DFT results

| Crystal | Symmetry | Method | Remark | Top optical phonon [cm-1] |
|---|---|---|---|---|
| GeCu2O4 | Fddd | HISS | without LO-TO splitting | 853 |
| InGa₄As₅ | #160 | PET-OMat-S (machine-learned potential) | without LO-TO splitting | 255 |